Calculated properties

Crystal & Symmetry & Case & Functional & Result \\
\hline
Ti$_2$TaRh$_3$ (110) & P4/mmm & 6.2 Å thick film & GGA-PBEsol & DOS near E$_F$ (about ±0.2 eV) 0.818 states/eV per atom \\
Co$_2$NiAl$_5$ & I4mm & - & r2SCAN+rVV10 & DOS near E$_F$ (about ±0.2 eV) 0.506 states/eV per atom \\
U2SbN2 & I4/mmm & (101) surface, 7.3 Å film & LDA & DOS near E$_F$ (about ±0.2 eV) 1.929 states/eV per atom; spin polarization around the Fermi energy 97.66 %; highest spin moment of any atom 1.223 μB \\
Ag (silver) & - & (311) facet, 8.6 Å thick film & SCC-DFTB (tight binding) & DOS near E$_F$ (about ±0.2 eV) 0.364 states/eV per atom \\